First-principles data

1. alpha-quartz silica, silicon self-interstitial, N↑ − N↓ equivalent to 0 μB at q = +4 and 1 μB at q = +3, higher-lying local minimum at q = +3: HISS (remark: one charge is never the lowest (negative U); an unsure charge correction; the carrier changes its orbital on the way; one vibration describes it poorly; such barriers missed their lab check, and real ones can be far lower) classical hole capture barrier at charge +3 from the configuration coordinate diagram 0.00 eV
2. wurtzite AlN alloyed with Gd at 8.33% of the cation sites, (0001) monodomain film, in-plane biaxial strain -1%, a single quasi-random Al44Gd4N48 configuration: LDA (remark: not checked against measurements) elastic tensor component C11 359 GPa, elastic tensor component C12 155 GPa, elastic tensor component C13 123 GPa, elastic tensor component C33 345 GPa, elastic tensor component C44 96 GPa
3. low-density a-InGaZnO4 (ρ = 5.24 g/cm³), metal with a share of the trapped electrons at an O vacancy (charge 0): HSE06 ΔSCF on r²SCAN geometries (remark: not checked against measurements; a learned potential made the glass; some sites aren't minima in HSE06; some sites include a lasting rearrangement of the glass) ΔE_B(Ga 2p) relative to the Ga average in the defect-free film (mean of 24 sites where the atom is Ga) -0.37 eV, minimum Ga 2p core-level binding-energy shift over 24 Ga sites (relative to the Ga mean in the defect-free film) -0.76 eV, Ga 2p core-level binding energy shift relative to the Ga average in the defect-free film (maximum over 24 sites where the atom is Ga) 0.16 eV, Ga 2p ΔBE spread (1σ over the 24 selected sites that are Ga) 0.27 eV, ΔE_B(Zn 2p) relative to the Zn average in the defect-free film (mean of 15 sites where the atom is Zn) 0.08 eV, minimum Zn 2p core-level binding-energy shift over 15 Zn sites (relative to the Zn mean in the defect-free film) -0.54 eV
4. amorphous In-Ga-Zn oxide (In:Ga:Zn = 4:2:3), mean spectrum of 32 random O atoms, defect-free, 1 eV broadening, energy scale calibrated to ZnO's measured peak: r²SCAN with half a core hole (remark: not checked against measurements; a learned potential made the glass) O K-edge XANES peak cross-section (only peak) 0.89 Mb
5. single gas-phase pair of neutral V and I atoms, lowest-energy state found, μ > 0 for I(δ+) polarity: scalar-relativistic r²SCAN net electric dipole at a pair distance of 1.3 Å 0.06 D, net electric dipole at a pair distance of 1.4 Å -1.12 D, net electric dipole at a pair distance of 1.5 Å -1.81 D, net electric dipole at a pair distance of 1.6 Å -2.04 D, net electric dipole at a pair distance of 1.8 Å -2.23 D, net electric dipole at a pair distance of 2 Å -2.48 D
6. gas-phase DEA reaction NiHF + e⁻ → NiF⁻ + H: PBE0-D3(BJ)//ωB97X-D3(BJ) (remark: not checked against measurements; a ground state's spin is unsure) thermochemical threshold at 0 K 1.29 eV
7. AlMe2(OiPr) adsorbed on bare Ta(110), adsorbed without dissociation, 0.81/nm²: r²SCAN+rVV10 (remark: at best metastable, as a reacted form is lower in r2SCAN+rVV10) total Bader charge summed over the adsorbate atoms, net of nuclear charge -0.57 e, work function change upon adsorption -0.86 eV
8. neutral hydrolysis of the P–O bond in PO(OH)2-OSi(OH)3 (a cluster model of phosphosilicate glass) in aqueous solution, neat H₂O, associative path, 3 added explicit H₂O: ωB97M-V/C-PCM//B3LYP-D4 (remark: this method missed its lab check) ΔG of the reactant complex vs. separated reactants (25 °C) -21.5 kJ/mol, ΔG‡(TS1) vs. separated reactants (P–O formation + H transfer, 25 °C) 126.2 kJ/mol, ΔG(INT1, adduct) at 25 °C relative to separated reactants 116.4 kJ/mol, ΔG(separated reactants → adduct Int2) at 25 °C 72.5 kJ/mol, ΔG(isolated reactants → TS3) at 25 °C with P-O bond breaking and H transfer in TS3 101.3 kJ/mol, ΔG_PC relative to isolated reactants (T = 25 °C) 13.0 kJ/mol